Calculations on orthorhombic TiNbO<sub>4</sub>(010) in Cmmm, no. 65 (10.1 Å film) with DFT-PBEsol yield an electronic DOS in a window of about ±0.2 eV centered on the Fermi energy of 0.564 states/eV per atom.